Simulation summary

Task: estimate the r2SCAN with HSE06 band edges result for a vacant H site in LiMg2RuH7 (No. 194) (2c: 1/3, 2/3, 0.25, μ_i fixed by equilibrium with the host's decomposition phases) (remark: further charges may be stable).
Answer: E_f(q = +1, E_F = E_VBM) -2.49 eV, E_f(q = 0, E_F = E_VBM) 0.89 eV and E_f(q = -1, E_F = E_VBM) 4.57 eV

Q: What does r²SCAN give for the (100) face of Ca2P2Se6 (No. 14) (top layer Se, then Se and Ca, from the bulk band edges)?
A: The CBM depth below vacuum is 3.31 eV.

Q: What does r²SCAN give for the (100) face of L12 TaCo3 (No. 221) (top layer TaCo, then 2 Co and, on the other side, top layer 2 Co, then TaCo)?
A: The averaged surface energy E_surf is 2.73 J/m² and the average isotropic surface stress (positive = tensile) is 2.1 N/m.

Task: estimate the r2SCAN with HSE06 band edges result for a vacant Ge site in clinopyroxene CaMgGe2O6 (in the growth environment that most promotes this defect).
Answer: E_f(q = +2, E_F = E_VBM) 2.56 eV, E_f(q = +1, E_F = E_VBM) 3.42 eV, E_f(q = 0, E_F = E_VBM) 4.74 eV, E_f(q = -1, E_F = E_VBM) 7.46 eV, E_f(q = -2, E_F = E_VBM) 10.77 eV and E_f(q = -3, E_F = E_VBM) 14.15 eV

Task: estimate the HSE06 result for C on the Si site next to B on the Si site in low quartz (silicon(IV) oxide) (remark: the host may rearrange around B_Si–C_Si(+1)).
Answer: complex binding energy (E_F at the VBM, isolated defects minus complex) 0.67 eV

Q: What does r²SCAN give for the (10-11) face of La7Pt3 (No. 186) (top layer Pt, then 2 La (out of 3 La) and 2 La)?
A: The electron work function is 2.77 eV.

Task: estimate the r2SCAN with HSE06 band edges result for N on the Ge site in cubic antiperovskite Ca3GeO.
Answer: ε(+/0) − E_v 0.30 eV and E_c − ε(+/0) 0.18 eV

Task: estimate the r²SCAN result for a dilute Rh impurity in tantalum(III) nitride (TaN) (No. 189) (remark: it replaces Ta; with a chemical potential of -1.69 eV for the replaced atom).
Answer: enthalpy of solution from the pure element 2.40 eV

Task: estimate the r2SCAN with HSE06 band edges result for B on the Si site in tetragonal silicon(IV) sulfide (remark: further charges may be stable).
Answer: number of unpaired spins in charge state +1 0.00, number of unpaired spins in charge state 0 1 and number of unpaired spins in charge state -1 0.00

Task: estimate the r²SCAN result for a dilute Si impurity in Ni3Sn4 (No. 12) (remark: it replaces Sn).
Answer: dissolution energy at saturation 0.92 eV and ΔV -8.3 Å³ per solute atom

Q: What does HSE06 give for Ge on the Se site in 2H-tungsten(IV) selenide (No. 194)?
A: The spectral width of the emission at T = 300 K (e⁻ capture, initial q = 0) is 0.32 eV.

Task: estimate the HSE06 result for Ti on the Hf site next to Ca on the Hf site in monoclinic hafnium(IV) oxide (No. 14) (remark: the host may rearrange around Ca_Hf–Ti_Hf(+2); the host may rearrange around Ca_Hf(0)).
Answer: complex binding energy (Ca_{Hf}^0 + Ti_{Hf}^+ + h⁺ -> (Ca_{Hf}–Ti_{Hf})^2+, isolated defects minus complex) 0.68 eV

Q: What does HSE06 give for the (0001) surface of TlErS2 (R-3m) (ending in half a plane of Tl over S, from the bulk band edges) (remark: 4f levels left out)?
A: The ionization energy is 4.09 eV.

Q: What does HSE06 give for a vacant Si site next to As on the Si site in zinc-blende Si0.5Ge0.5 (ordered alloy structure) (remark: As_Si–v_Si(0) can rearrange into a lower defect; As_Si–v_Si(-1) can rearrange into a lower defect)?
A: The ε(0/−) − E_v is 0.49 eV and the E_c − ε(0/−) is 0.60 eV.

Task: estimate the HSE06 result for the (001) face of anti-Ruddlesden-Popper Ca4Sb2O (No. 139) (top layer Ca, then Sb, from the bulk band edges).
Answer: CBM depth below vacuum 2.56 eV

Task: estimate the HSE06 result for a N-on-B antisite defect next to C on the B site in hexagonal boron nitride (remark: some electrons of C_B–N_B(-2) may be the host's own; the host may rearrange around N_B(-1)).
Answer: complex binding energy (E_F at the CBM, isolated defects minus complex) 1.84 eV

Task: estimate the r²SCAN result for the (001) face of Li2Sr3 (No. 136) (top layer a half layer of Li, then Sr).
Answer: electron work function 2.68 eV

Task: estimate the r²SCAN result for a random substitutional alloy of GdAl0.25Sc0.75O3 (No. 62).
Answer: mixing enthalpy ΔH_mix 19.0 meV per atom, mixing enthalpy interaction parameter 0.507 eV per shared site, net spin magnetization 0.00 μB per atom, ρ 6.80 g/cc and relative volume deviation from Vegard's law 0.4 %

Q: What does HSE06 give for Se on the As site in Ti2Ru3As2 (No. 160) (on the 3a site, fractional coordinates 0, 0, 0.74) (remark: further charges may be stable)?
A: The ε(+/0) − E_v is 0.89 eV and the E_c − ε(+/0) is 0.00 eV.

Task: estimate the r2SCAN+rVV10 with HSE06 band edges result for Se on P's site in Ba3SnP3 (P21/c) (site 4e at 0.26 0.7 0.87, in the growth that favours it most).
Answer: E_f(q = +1, E_F = E_VBM) 0.46 eV and E_f(q = -1, E_F = E_VBM) 2.37 eV

Q: What does r2SCAN+rVV10 with HSE06 band edges give for Mg vacancy in chalcopyrite MgSnAs2 (I-42d) (remark: further charges may be stable)?
A: The ZPL of the conduction-band-to-defect transition (initial charge state 0) is 0.74 eV and the relaxation energy for electron capture in charge state 0 is 1.00 eV.

Q: What does r2SCAN+rVV10 give for NiP2S6 (C2)?
A: The E_exfol is 17.7 meV Å⁻², the exfoliation energy is 56 meV per atom, the monolayer ionization energy is 6.34 eV and the single-layer electron affinity is 5.76 eV.

Task: estimate the RPA+ on r2SCAN's orbitals result for migration of the Ga interstitial in monoclinic zirconium(IV) oxide (3+ charge state) (remark: this method missed its lab check).
Answer: diffusion barrier in the (1 0 0) plane 2.45 eV

Task: estimate the r²SCAN result for the (10-10) surface of MgHgS2 (P3m1) (ending in half a plane of MgS over HgS).
Answer: averaged surface energy E_surf 0.49 J/m², occupied surface-state energy relative to the VBM 0.15 eV and average isotropic surface stress (positive = tensile) -0.2 N/m